Computed values

Al8P2As4BiSb (space group I-42m, #121), on the lattice of Ga8P2As4BiSb by DFT-PBEsol (remark: doubtful) -> orientationally averaged effective hole mass (harmonic average) 0.356 m_e
Sn4CuPd2 (space group R-3m, #166) by r2SCAN+SOC (remark: doubtful: it includes the strain energy of another functional's geometry) -> E_form -0.3 eV per atom
Pb3Se4 (space group C2/m, #12) by TM -> D(E) averaged from about 0.2 eV below to about 0.2 eV above E_F 0.539 states/eV per atom
Fe3RuTa4 (space group P4/mmm, #123) by PET-OMat-S (machine-learned potential) -> E_form -0.2 eV per atom
CSe (space group P2_13, #198) by HSE06+BSE -> lowest direct exciton binding energy 2.271 eV, lowest optically allowed excitonic transition energy 2.038 eV
ordered SrZr0.5Ti0.5N2 (space group P4mm, #99) by DFT-r2SCAN -> cell volume per atom 16 Å3/atom
Zn2BaSi2O7 (space group Cmcm, #63), +1.5% shear strain between [100] and [001] by PET-OMAD-S (machine-learned potential) -> strain energy per atom 0.460 meV per atom, shear component of the stress tensor 0.700 GPa
Co2NbSi (space group Fm-3m, #225) by DFT-r2SCAN -> magnetization M 0.7 μB per atom
Sn2TaS2Se4 (space group Cm, #8) by DFT-r2SCAN (remark: doubtful: it includes the strain energy of another functional's geometry) -> E_form -0.6 eV per atom
Nb2Zr2Ge3 (space group C2/m, #12) by r2SCAN+SOC -> D(E) averaged from about 0.2 eV below to about 0.2 eV above E_F 0.406 states/eV per atom
KrF3 (space group P2_1/c, #14) by HSE06+D3(BJ) -> calculated band gap 4.5 eV
CuCo2Hf2 (space group P4/mbm, #127), on the lattice of Hf2Co2Au by PBEsol+SOC -> D(E) averaged from about 0.2 eV below to about 0.2 eV above E_F 0.925 states/eV per atom